DFT results

1. 4H-carborundum, nearest-neighbor Sc(Si)–V(C) pair, 4H polytype, charge -2, spin 1/2, on the hexagonal site of C and the quasi-cubic site of Si, about Cs symmetry, nucleus: Si with 4 C at 1.88 to 1.89 Å, 5.15 Å from the atom with the most spin, mean of 2 alike: DD-PBE0 on HSE06 geometries Voronoi spin population of the atom 0.022 electrons
2. monoclinic HfO2 (P21/c), Lu on Hf's site next to Si on Hf's site, charge 0, spin 1/2, about C1 symmetry, nucleus: Hf with 7 O at 2.02 to 2.32 Å, 2.11 Å from the atom with the most spin: HSE06 (remark: a lower, rearranged state exists) Voronoi spin population of the atom -0.002 electrons, d-projected spin magnetization within the atom's PAW sphere -0.002 electrons
3. hafnium(IV) silicate (I4₁/amd), nearest-neighbor Ti(Hf)–V(O) pair, charge -2, spin 1, about Cs symmetry, nucleus: Ti with 6 O at 2.21 to 2.55 Å, part of the defect and with the most spin: DD-PBE0 on HSE06 geometries Voronoi spin population of the atom 1.660 electrons
4. quartz (silicon(IV) oxide) (P3₂21), nearest-neighbor S(O)–S(O) pair, charge +1, spin 1/2, about C2 symmetry, nucleus: Si with 3 O at 1.59 to 1.60 Å and 1 S at 2.15 Å, 2.15 Å from the atom with the most spin, mean of 2 alike: HSE06 Voronoi spin population of the atom 0.013 electrons, d-projected spin magnetization within the atom's PAW sphere 0.002 electrons
5. hafnium zirconate (Pc), Ta(Hf), polar orthorhombic phase, Hf and Zr in alternate (001) planes, charge -1, spin 1, about C1 symmetry, nucleus: Hf with 7 O at 2.05 to 2.27 Å, 3.53 Å from the atom with the most spin: PBEsol on HSE06 geometries Voronoi spin population of the atom 0.009 electrons
6. baddeleyite (zirconium oxide), nearest-neighbor Cl(O)–Nb(Zr) pair, charge +1, spin 1/2, on the O site with 3 Zr at a mean 2.09 Å, about C1 symmetry, nucleus: Nb with 6 O at 2.03 to 2.20 Å and 1 Cl at 2.37 Å, part of the defect and with the most spin: DD-PBE0 on HSE06 geometries Voronoi spin population of the atom 0.730 electrons
7. diamond cubic elemental silicon (Fd3̄m), nearest-neighbor Au(Si)–Bi(Si) pair, charge -1, spin 1/2, about C1 symmetry, nucleus: Si with 4 Si at 2.32 to 2.36 Å, 6.08 Å from the atom with the most spin: r²SCAN on HSE06 geometries Voronoi spin population of the atom 0.021 electrons
8. anatase titanium(IV) oxide, Co(Ti), charge +2, spin 3/2, about C1 symmetry, nucleus: Ti with 6 O at 1.86 to 2.32 Å, 3.13 Å from the atom with the most spin: HSE06 (remark: a lower, rearranged state exists) Voronoi spin population of the atom -0.015 electrons, atomic s spin population ρs (PAW sphere) -0.001 electrons, integrated p spin density inside the atomic PAW sphere -0.002 electrons, d-projected spin magnetization within the atom's PAW sphere -0.013 electrons
9. carbon (Fd3̄m), nearest-neighbor Be(C)–N(C) pair, charge +1, spin 1, about C3v symmetry, nucleus: C with 4 C at 1.54 to 1.55 Å, 2.43 Å from the atom with the most spin, mean of 6 alike: r²SCAN on HSE06 geometries Voronoi spin population of the atom 0.033 electrons
10. cubic gallium monoarsenide, Au(Ga), charge +1, spin 3/2, about C3v symmetry, nucleus: Ga with 4 As at 2.45 to 2.46 Å, 4.03 Å from the atom with the most spin, mean of 6 alike: r²SCAN on HSE06 geometries (remark: the ground state is unsure) Voronoi spin population of the atom 0.015 electrons
11. sapphire (aluminium oxide), Rh(Al), charge +2, spin 1, about C1 symmetry, nucleus: O with 3 Al at 1.88 to 2.03 Å and 1 Rh at 1.94 Å, 1.94 Å from the atom with the most spin: r²SCAN on HSE06 geometries Voronoi spin population of the atom 0.083 electrons
12. cassiterite (tin(IV) oxide), Tc(Sn), charge +1, spin 1, about C2h symmetry, nucleus: Sn with 6 O at 2.05 to 2.14 Å, 3.73 Å from the atom with the most spin, mean of 4 alike: DD-PBE0 on HSE06 geometries Voronoi spin population of the atom 0.003 electrons
13. diamond-cubic germanium, Cu(Ge), at the measured lattice, charge -1, spin 1, about C3v symmetry, nucleus: Ge with 4 Ge at 2.45 to 2.46 Å, 3.96 Å from the atom with the most spin, mean of 6 alike: PBEsol on HSE06 geometries (remark: the ground state is unsure; probably depends on the cell's size; sensitive to the k-mesh) Voronoi spin population of the atom 0.038 electrons
14. β-trisilicon tetranitride (P6₃/m), nearest-neighbor Si(N)–Ti(Si) pair, charge +3, spin 1, on the N site with 3 Si at a mean 1.74 Å, about Cs symmetry, nucleus: Si with 4 N at 1.67 to 1.88 Å and 1 Si at 2.50 Å, 2.95 Å from the atom with the most spin: PBEsol on HSE06 geometries Voronoi spin population of the atom 0.005 electrons
15. indium gallium zinc oxide (P2/m), W(Ga), Ga and Zn ordered in rows, charge +2, spin 1/2, about Cs symmetry, nucleus: In with 6 O at 2.12 to 2.29 Å, 3.69 Å from the atom with the most spin, mean of 2 alike: DD-PBE0 on HSE06 geometries (remark: sensitive to the k-mesh) Voronoi spin population of the atom 0.002 electrons
16. bixbyite yttrium(III) oxide, Zn(Y), charge +2, spin 3/2, on the Y site with 6 O at a mean 2.28 Å, about C3 symmetry, nucleus: Y with 6 O at 2.22 to 2.33 Å, 2.3 Å from the atom with the most spin, mean of 3 alike: DD-PBE0 on HSE06 geometries (remark: a lower, rearranged state exists; the ground state is unsure) Voronoi spin population of the atom -0.007 electrons
17. wurtzite aluminium nitride (P6₃mc), nearest-neighbor Y(Al)–Zn(Al) pair, charge +1, spin 1, about C1 symmetry, nucleus: Y with 5 N at 2.14 to 2.86 Å, part of the defect, 2.18 Å from the atom with the most spin: DD-PBE0 on HSE06 geometries Voronoi spin population of the atom 0.043 electrons
18. A-lanthanum(III) oxide, nearest-neighbor Hf(La)–V(O) pair, charge 0, spin 1/2, on the O site with 4 La at a mean 2.39 Å, about Cs symmetry, nucleus: La with 7 O at 2.36 to 2.70 Å, 3.76 Å from the atom with the most spin: HSE06 (remark: this charge is never the stable one) Voronoi spin population of the atom 0.018 electrons, integrated p spin density inside the atomic PAW sphere 0.001 electrons, d-projected spin magnetization within the atom's PAW sphere 0.005 electrons, f-projected spin magnetization within the atom's PAW sphere 0.003 electrons
19. h-BN (P63/mmc), C on B's site next to Si on B's site, at the measured lattice, charge +1, spin 1/2, about C1 symmetry, nucleus: C with 3 N at 1.34 to 1.38 Å, part of the defect, 2.66 Å from the atom with the most spin: r²SCAN on HSE06 geometries Voronoi spin population of the atom 0.041 electrons
20. zincblende indium monophosphide, nearest-neighbor P(In)–V(In) pair, charge 0, spin 1/2, about Cs symmetry, nucleus: In with 4 P at 2.55 to 2.57 Å, 2.55 Å from the atom with the most spin: HSE06 (remark: a lower, rearranged state exists) Voronoi spin population of the atom 0.002 electrons, atomic s spin population ρs (PAW sphere) -0.004 electrons, integrated p spin density inside the atomic PAW sphere -0.007 electrons, d-projected spin magnetization within the atom's PAW sphere 0.009 electrons
21. wurtzite GaN (P63mc), Mn on Ga's site next to Si on Ga's site, charge +1, spin 2, about Cs symmetry, nucleus: Ga with 4 N at 1.94 to 1.95 Å, 3.2 Å from the atom with the most spin, mean of 2 alike: r²SCAN on HSE06 geometries Voronoi spin population of the atom 0.012 electrons